At the r2SCAN with a full core hole level, an O atom (neighbours Ga at 1.81 Å (which has 4 O), Zn at 1.90 Å (4 O), Zn at 1.95 Å (4 O)) in amorphous InGaZnO4 of low density (5.24 g/cm³) (defect-free, quenched sample 6, 1 eV broadening, energy scale calibrated to ZnO's measured peak) (remark: such values missed their lab check; a learned potential made the glass) shows an onset energy of the oxygen K-edge NEXAFS spectrum at the 0.25 Mb level of 532.16 eV, an O K-edge absorption centroid position in the 528–548 eV window of 538.73 eV, an O K-edge XAS peak position (1st of 3 peaks) of 534.6 eV, a position of the 2nd of 3 oxygen K-edge absorption peaks of 539.9 eV and an energy position of peak 3 of 3 in the O K-edge absorption spectrum of 542.4 eV. At the LAK with a full core hole on r2SCAN geometries level, an O atom (neighbours Zn at 1.96 Å (which has 4 O), Zn at 2.04 Å (4 O), In at 2.15 Å (6 O), In at 2.15 Å (5 O)) in amorphous In-Ga-Zn-O (In:Ga:Zn = 1:1:2) (undefected host, quenched structure no. 6, broadening width 1 eV, energies corrected to reproduce the experimental peak in ZnO) (remark: such values missed their lab check; a learned potential made the glass) shows an onset energy of the oxygen K-edge NEXAFS spectrum at the 0.25 Mb level of 531.51 eV, an O K-edge absorption centroid position in the 528–548 eV window of 538.64 eV, an O K-edge XAS peak position (1st of 3 peaks) of 532.8 eV, a position of the 2nd of 3 oxygen K-edge absorption peaks of 538.1 eV and an energy position of peak 3 of 3 in the O K-edge absorption spectrum of 545.4 eV. According to LAK with a full core hole on r2SCAN geometries, an O atom (neighbours Ga at 1.84 Å (which has 5 O), Ga at 1.88 Å (5 O), In at 2.04 Å (5 O)) in indium gallium oxide (amorphous, 1 In per 2 Ga) (undefected host, quenched structure no. 1, broadening width 1 eV, energies corrected to reproduce the experimental peak in ZnO) (remark: such values missed their lab check; a learned potential made the glass) has an onset energy of the oxygen K-edge NEXAFS spectrum at the 0.25 Mb level of 532.03 eV, an O K-edge absorption centroid position in the 528–548 eV window of 539.24 eV, an O K-edge XAS peak position (1st of 3 peaks) of 534.0 eV, a position of the 2nd of 3 oxygen K-edge absorption peaks of 538.8 eV and an energy position of peak 3 of 3 in the O K-edge absorption spectrum of 545.1 eV. According to r2SCAN with half a core hole, an O atom (neighbours Zn at 1.95 Å (which has 4 O), In at 2.09 Å (6 O), In at 2.11 Å (6 O)) in indium zinc oxide (amorphous, 2 In per 1 Zn) (undefected host, quenched structure no. 2, broadening width 1 eV, energies corrected to reproduce the experimental peak in ZnO) (remark: such values missed their lab check; a learned potential made the glass) has an onset energy of the oxygen K-edge NEXAFS spectrum at the 0.25 Mb level of 530.70 eV, an O K-edge absorption centroid position in the 528–548 eV window of 538.66 eV, an O K-edge XAS peak position (1st of 4 peaks) of 532.6 eV, a position of the 2nd of 4 oxygen K-edge absorption peaks of 538.7 eV, an energy position of peak 3 of 4 in the O K-edge absorption spectrum of 540.9 eV and a position of the 4th of 4 absorption peaks at the O K edge of 545.0 eV. According to LAK with a full core hole on r2SCAN geometries, an O atom (neighbours Ga at 1.82 Å (which has 4 O), Ga at 1.84 Å (4 O), Zn at 2.05 Å (4 O)) in gallium zinc oxide (amorphous, 2 Ga per 1 Zn) (undefected host, quenched structure no. 4, broadening width 1 eV, energies corrected to reproduce the experimental peak in ZnO) (remark: such values missed their lab check; a learned potential made the glass) has an onset energy of the oxygen K-edge NEXAFS spectrum at the 0.25 Mb level of 532.58 eV, an O K-edge absorption centroid position in the 528–548 eV window of 538.59 eV, an O K-edge XAS peak position (1st of 3 peaks) of 534.7 eV, a position of the 2nd of 3 oxygen K-edge absorption peaks of 536.7 eV and an energy position of peak 3 of 3 in the O K-edge absorption spectrum of 544.6 eV. According to r2SCAN with a full core hole, an O atom (neighbours Zn at 1.95 Å (which has 5 O), In at 2.15 Å (5 O), In at 2.17 Å (5 O), In at 2.22 Å (6 O)) in amorphous In-Ga-Zn oxide (In:Ga:Zn = 3:2:1) (defect-free, quenched sample 8, 1 eV broadening, energy scale calibrated to ZnO's measured peak) (remark: such values missed their lab check; a learned potential made the glass) has an onset energy of the oxygen K-edge NEXAFS spectrum at the 0.25 Mb level of 532.07 eV, an O K-edge absorption centroid position in the 528–548 eV window of 538.28 eV, an O K-edge XAS peak position (1st of 2 peaks) of 534.0 eV and a position of the 2nd of 2 oxygen K-edge absorption peaks of 536.9 eV. At the r2SCAN with half a core hole level, an O atom (neighbours Zn at 1.97 Å (which has 4 O), Zn at 1.99 Å (4 O), Ga at 2.06 Å (5 O), Zn at 2.11 Å (5 O); 2.62 Å from the defect) at an O vacancy (charge +2; the missing O was bonded to 4 Zn; nearest metals Zn at 2.2 Å, Zn at 2.6 Å, Zn at 3.0 Å, Ga at 3.1 Å and Zn at 3.2 Å) in gallium zinc oxide (amorphous, 1 Ga per 2 Zn) (broadened by 1 eV, energy scale aligned to the experimental peak of ZnO) (remark: such values missed their lab check; a learned potential made the glass) shows an onset energy of the oxygen K-edge NEXAFS spectrum at the 0.25 Mb level of 531.99 eV, an O K-edge absorption centroid position in the 528–548 eV window of 538.70 eV, an O K-edge XAS peak position (1st of 3 peaks) of 534.3 eV, a position of the 2nd of 3 oxygen K-edge absorption peaks of 538.4 eV and an energy position of peak 3 of 3 in the O K-edge absorption spectrum of 544.1 eV. At the LAK with a full core hole on r2SCAN geometries level, an O atom (neighbours Zn at 1.91 Å (which has 4 O), Zn at 1.98 Å (5 O), In at 2.07 Å (6 O), Zn at 2.12 Å (5 O)) in indium zinc oxide (amorphous, 1 In per 2 Zn) (undefected host, quenched structure no. 2, broadening width 1 eV, energies corrected to reproduce the experimental peak in ZnO) (remark: such values missed their lab check; a learned potential made the glass) shows an onset energy of the oxygen K-edge NEXAFS spectrum at the 0.25 Mb level of 532.06 eV, an O K-edge absorption centroid position in the 528–548 eV window of 538.62 eV, an O K-edge XAS peak position (1st of 3 peaks) of 533.7 eV, a position of the 2nd of 3 oxygen K-edge absorption peaks of 537.2 eV and an energy position of peak 3 of 3 in the O K-edge absorption spectrum of 539.3 eV. At the r2SCAN with a full core hole level, an O atom (of a hydroxyl; neighbours Ga at 1.96 Å (which has 5 O), Ga at 2.05 Å (6 O), Ga at 2.14 Å (5 O); H at 0.992 Å; 0.99 Å from the defect) at interstitial H (charge +1; as a hydroxyl; nearest metals Ga at 2.4 Å, Ga at 2.4 Å, Ga at 2.5 Å, Ga at 2.5 Å and Ga at 2.6 Å) in amorphous Ga2O3 (1 eV broadening, energy scale calibrated to ZnO's measured peak) (remark: such values missed their lab check; a learned potential made the glass) shows an onset energy of the oxygen K-edge NEXAFS spectrum at the 0.25 Mb level of 534.37 eV, an O K-edge absorption centroid position in the 528–548 eV window of 539.98 eV, an O K-edge XAS peak position (1st of 3 peaks) of 537.9 eV, a position of the 2nd of 3 oxygen K-edge absorption peaks of 541.0 eV and an energy position of peak 3 of 3 in the O K-edge absorption spectrum of 544.7 eV. At the r2SCAN with a full core hole level, an O atom (neighbours Ga at 1.82 Å (which has 4 O), Zn at 1.97 Å (4 O), Zn at 2.02 Å (5 O), Zn at 2.03 Å (5 O)) in amorphous In-Ga-Zn-O (In:Ga:Zn = 5:1:6) (defect-free, quenched sample 7, rearranged to a lower-energy structure, broadened by 1 eV, energy axis aligned to the experimental ZnO peak) (remark: such values missed their lab check; a learned potential made the glass) shows an onset energy of the oxygen K-edge NEXAFS spectrum at the 0.25 Mb level of 532.82 eV, an O K-edge absorption centroid position in the 528–548 eV window of 538.51 eV and an energy of the sole O K-edge XANES peak of 536.2 eV. At the r2SCAN with half a core hole level, an O atom (neighbours In at 2.09 Å (which has 5 O), In at 2.11 Å (5 O), In at 2.35 Å (6 O), In at 2.39 Å (6 O)) in indium zinc oxide (amorphous, 5 In per 1 Zn) (undefected host, quenched structure no. 2, broadening width 1 eV, energies corrected to reproduce the experimental peak in ZnO) (remark: such values missed their lab check; a learned potential made the glass) shows an onset energy of the oxygen K-edge NEXAFS spectrum at the 0.25 Mb level of 531.56 eV, an O K-edge absorption centroid position in the 528–548 eV window of 538.03 eV, an O K-edge XAS peak position (1st of 2 peaks) of 533.6 eV and a position of the 2nd of 2 oxygen K-edge absorption peaks of 536.2 eV. According to r2SCAN with half a core hole, an O atom (of a hydroxyl; neighbours Zn at 1.90 Å (which has 4 O), Zn at 1.95 Å (4 O), Ga at 2.26 Å (5 O); H at 1.005 Å; 1.01 Å from the defect) at interstitial H (charge +1; as a hydroxyl; nearest metals Ga at 2.3 Å, Zn at 2.4 Å, Zn at 2.4 Å, Ga at 2.7 Å and Ga at 3.0 Å) in amorphous In-Ga-Zn oxide (In:Ga:Zn = 1:4:1) (1 eV broadening, energy scale calibrated to ZnO's measured peak) (remark: such values missed their lab check; a learned potential made the glass) has an onset energy of the oxygen K-edge NEXAFS spectrum at the 0.25 Mb level of 533.99 eV, an O K-edge absorption centroid position in the 528–548 eV window of 540.65 eV, an O K-edge XAS peak position (1st of 3 peaks) of 536.2 eV, a position of the 2nd of 3 oxygen K-edge absorption peaks of 540.8 eV and an energy position of peak 3 of 3 in the O K-edge absorption spectrum of 545.2 eV. At the r2SCAN with half a core hole level, an O atom (neighbours Zn at 1.95 Å (which has 4 O), Zn at 1.96 Å (4 O), Zn at 2.00 Å (4 O), Ga at 2.11 Å (5 O)) in gallium zinc oxide (amorphous, 1 Ga per 5 Zn) (undefected host, quenched structure no. 3, broadening width 1 eV, energies corrected to reproduce the experimental peak in ZnO) (remark: such values missed their lab check; a learned potential made the glass) shows an onset energy of the oxygen K-edge NEXAFS spectrum at the 0.25 Mb level of 532.10 eV, an O K-edge absorption centroid position in the 528–548 eV window of 538.91 eV, an O K-edge XAS peak position (1st of 2 peaks) of 534.4 eV and a position of the 2nd of 2 oxygen K-edge absorption peaks of 544.4 eV. According to r2SCAN with a full core hole, an O atom (neighbours Ga at 1.82 Å (which has 4 O), Ga at 1.86 Å (5 O), Ga at 2.10 Å (5 O); 2.21 Å from the defect) at an O vacancy (charge +2; the missing O was bonded to 3 Ga; nearest metals Ga at 2.0 Å, Ga at 2.0 Å, Ga at 2.3 Å, Ga at 2.8 Å and Ga at 3.0 Å) in indium gallium oxide (amorphous, 1 In per 5 Ga) (broadened by 1 eV, energy scale aligned to the experimental peak of ZnO) (remark: such values missed their lab check; a learned potential made the glass) has an onset energy of the oxygen K-edge NEXAFS spectrum at the 0.25 Mb level of 531.86 eV, an O K-edge absorption centroid position in the 528–548 eV window of 539.13 eV, an O K-edge XAS peak position (1st of 3 peaks) of 534.6 eV, a position of the 2nd of 3 oxygen K-edge absorption peaks of 538.8 eV and an energy position of peak 3 of 3 in the O K-edge absorption spectrum of 545.3 eV. At the r2SCAN with a full core hole level, an O atom (of a hydroxyl; neighbours Zn at 1.91 Å (which has 4 O), Zn at 1.99 Å (4 O), Ga at 2.35 Å (5 O); H at 0.993 Å; 0.99 Å from the defect) at interstitial H (charge +1; as a hydroxyl; nearest metals Zn at 2.2 Å, Zn at 2.5 Å, Ga at 2.7 Å, Zn at 2.7 Å and Ga at 2.8 Å) in gallium zinc oxide (amorphous, 1 Ga per 1 Zn) (broadened by 1 eV, energy scale aligned to the experimental peak of ZnO) (remark: such values missed their lab check; a learned potential made the glass; includes a lasting rearrangement of the glass) shows an onset energy of the oxygen K-edge NEXAFS spectrum at the 0.25 Mb level of 533.51 eV, an O K-edge absorption centroid position in the 528–548 eV window of 539.62 eV and an energy of the sole O K-edge XANES peak of 540.3 eV.